| compound | symmetry | system | functional | remark | result |
|---|---|---|---|---|---|
| KIn2ClBr2 | I4/mmm | neutral Br vacancy, 30-atom cell, from the pure elements | PET-OMAD-S (machine-learned potential) | - | formation energy 2.40 eV |
| Li2Cr9Si16 | C2, monoclinic | middle dopant pair | r2SCAN+rVV10 | - | net spin moment of the cell 6 μB; largest spin moment on one atom 0.835 μB |
| TlNaFr2Cl6 | Fm-3m, cubic | lithium substitutional on sodium, site fraction 1/4 | HSE06 hybrid DFT | - | calculated gap between filled and empty levels 3.116 eV |
| Ga2Sr3O6 | I4/mmm, tetragonal | - | DFT (PBEsol) | - | electron effective mass 0.34 m_e |
| K3Cl2I | P-3m1, trigonal | - | HSE06 hybrid DFT | - | formation energy -1.94 eV/atom |
| Au8SiGeO8 | P-4, tetragonal | - | WC | - | hole mass (harmonic mean over directions) 1.351 m_e |
| Cd3SSe2(10-10) surface | P63mc, hexagonal | 7.3 Å thick | HSE06 hybrid DFT | - | surface energy 0.29 J/m2 |
| Hf3Zr2S6Se4 | P3m1 | neutral Hf vacancy (next to 6 Se), 45-atom cell, from the pure elements | SCAN+rVV10 | doubtful: it includes the strain energy of another functional's geometry | formation energy 7.70 eV |
| GaTa4Te2Se2S4 | Imm2, orthorhombic | - | MS1 | doubtful: the cell and its end members may not have kept one structure | energy of mixing from Ta4GaTe4S4 and Ta4GaSe4S4 in the F-43m structure 5.268 meV/atom |
| Al2Ga2AsSb3(010) surface | Cm, monoclinic | 6.4 Å thick | HSE06 hybrid DFT | - | calculated band gap 0.60 eV |
| MgAgAs-type PtLuSb | - | - | mBEEF | - | calculated gap between filled and empty levels 0.000 eV |
| Ga3Zn4Sr2Ge | C222, orthorhombic | neutral gallium-on-zinc antisite defect (site 3 of 3), 30 atoms/cell | r2SCAN meta-GGA | - | mean outward shift of the defect site's first shell of neighbours 0.032 Å; largest shift of a host atom 0.042 Å |
| NbRbAsO5Cl | P4/nmm, tetragonal | tantalum substitutional on niobium, site fraction 1/4 | HSE06 hybrid DFT | - | calculated widest gap near the Fermi level 4.937 eV; calculated gap between filled and empty levels 4.937 eV |
| AlMn(110) surface | Pm-3m, cubic | 10.3 Å thick | r2SCAN meta-GGA | - | mean distance to the nearest neighbour 2.608 Å; distance between the film's outermost nuclei 8.942 Å; shortest distance between two atoms 2.567 Å |
| PtSTe | Pm, monoclinic | bismuth substitutional on tellurium (site 1 of 4), site fraction 1/8 | rVV10 | - | substitution energy 0.06 eV |
| NbBiBa2O6 | I4/m, tetragonal | neutral niobium vacancy defect, 40 atoms/cell | r2SCAN meta-GGA | - | mean outward shift of the defect site's first shell of neighbours 0.286 Å; largest shift of a host atom 0.677 Å |
| hexagonal VCsCl3(11-20) surface | P63/mmc, hexagonal | 7.2 Å thick | HSEsol | not the ground state | magnetic moment 0.60 μB/atom |
| Ti3AsSe3 | P63/m | - | HSEsol | - | density of states within about 0.4 eV of the Fermi level 0.495 states/eV per atom |
| Ge2HfTiO6(11-20) surface | R3m, rhombohedral | 11.2 Å thick | HSE06 hybrid DFT | - | calculated band gap 2.36 eV |
| CdSnGe2O6 | C2/c | (001) surface, 5.3 Å film | HISS | - | calculated smallest direct gap 3.947 eV |
| CaIr2SiGe | I4mm | (100) surface, 8.2 Å film | DFT (PBEsol) | - | work function 4.30 eV |
| Sn2FeSr3O9 | P-3m1, trigonal | - | DFT (PBEsol) | - | magnetic moment 0.26 μB/atom |
| Ga3In2PSb4 | Cm, monoclinic | neutral antimony vacancy defect (next to 3 Ga and 1 In), 30 atoms/cell | HSE06 hybrid DFT | doubtful | net spin moment of the cell 1 μB |
| YPd4Zn8 | C2/m | Al substituting for Zn (12-fold site), 1 in 16 | DFT (PBEsol) | - | density of states within about 0.4 eV of the Fermi level 0.425 states/eV per atom |
| YFBr2 | Immm, orthorhombic | free-standing 2D crystal, 3-layer slab | rVV10 | - | electron affinity 4.04 eV |
| Ba3Si2As4 | C2/c | (001) surface, 9.7 Å film | HSE06 hybrid DFT | - | ionization potential 4.08 eV |
| pyrite-type PtN2 | - | germanium substitutional on nitrogen, site fraction 1/16 | r2SCAN meta-GGA | - | lattice constant a 4.923 Å; mean distance from the doped site to its nearest neighbour 1.772 Å; change in volume per atom 6.508 % |
| L12 Cu3Pd | - | molybdenum substitutional on palladium, dopant: Mo, 25% | r2SCAN+SOC | - | density of states within about 0.4 eV of the Fermi level 0.596 states/eV per atom |
| Ga2In2STe3(11-20) surface | R3m, rhombohedral | 6.2 Å thick | r2SCAN meta-GGA | - | calculated band gap 0.68 eV |
| SiO2 | Cc, monoclinic | silver substitutional on silicon (site 2 of 2), site fraction 1/12 | HSE06 hybrid DFT | - | substitution energy 13.73 eV |
| CsMgBr3 | P63/mmc | neutral Mg vacancy, 30-atom cell, from the pure elements | DFT (PBEsol) | - | formation energy 6.51 eV |
| CuBaGe3(100) surface | I4mm, tetragonal | 6.8 Å thick | HSE06 hybrid DFT | doubtful: it includes the strain energy of another functional's geometry | surface energy 0.67 J/m2 |